DFT results

AlCdLiTe₃ (space group No. 20) by r2SCAN+rVV10 => shear modulus 14 GPa, Young's modulus 37 GPa
ZrHf₂O (space group No. 9) by r²SCAN => shear modulus 77 GPa, Young's modulus 198 GPa
Al₂ZnTe₂Se₂ (space group No. 5) by r2SCAN+rVV10 => shear modulus 25 GPa, Young's modulus 61 GPa
La2Pt2O5 (space group P42/m) by r²SCAN => shear modulus 58 GPa, Young's modulus 155 GPa
TiCeCaN₃ (space group No. 15) by r²SCAN => shear modulus 53 GPa, Young's modulus 135 GPa
VFeO₄ (space group No. 2) by r2SCAN+U => shear modulus 19 GPa, Young's modulus 44 GPa
MnTcO5 (space group I-4) by r²SCAN => shear modulus 29 GPa, Young's modulus 65 GPa
BiSc4Te3 (space group I4/mmm) by r2SCAN+rVV10 => shear modulus 36 GPa, Young's modulus 92 GPa
Sc2Ti6N7 (space group Fm-3m) by r²SCAN => shear modulus 168 GPa, Young's modulus 408 GPa
GdGa23B8N32 (space group P1) by r²SCAN => shear modulus 98 GPa, Young's modulus 251 GPa
InCsO₂ (space group No. 33) by r²SCAN => shear modulus 17 GPa, Young's modulus 45 GPa
HfGeO₄ (space group No. 141) by r²SCAN => shear modulus 95 GPa, Young's modulus 250 GPa
ReSm₂BC (space group No. 62) by r²SCAN => shear modulus 50 GPa, Young's modulus 129 GPa
Nb₃I₇ (space group No. 64) by r2SCAN+rVV10 => shear modulus 12 GPa, Young's modulus 29 GPa
Ta₂Cs₃As₄O₁₂Cl (space group No. 2) by r²SCAN => shear modulus 13 GPa, Young's modulus 33 GPa
4H-SiC by r²SCAN => shear modulus 204 GPa, Young's modulus 472 GPa [experiment: Young's modulus = 480 GPa (4H, single crystal, 298 K, p-type layer, doubly-clamped beams, resonant beam frequency); SiC (phase not stated): shear modulus = 181 GPa (sublimed, 3.157 g/cm3)]
VNi4Pt6Au3 (space group P4/mmm) by r²SCAN => shear modulus 55 GPa, Young's modulus 153 GPa
YKGeS₃ (space group No. 62) by r2SCAN+rVV10 => shear modulus 19 GPa, Young's modulus 48 GPa
SnNi₂Mg (space group No. 225) by r²SCAN => shear modulus 55 GPa, Young's modulus 144 GPa
HfPdS₂ (space group No. 156) by r²SCAN => shear modulus 26 GPa, Young's modulus 73 GPa
KTi2NbN4 (space group P21/m) by r²SCAN => shear modulus 114 GPa, Young's modulus 284 GPa
TaLiO₂ (space group No. 160) by GGA-PBEsol => shear modulus 88 GPa, Young's modulus 225 GPa
Al₃Li (space group No. 139) by r²SCAN => shear modulus 42 GPa, Young's modulus 104 GPa
Co₂CaTe₃O₈Cl₂ (space group No. 14) by r2SCAN+U+rVV10 => shear modulus 18 GPa, Young's modulus 47 GPa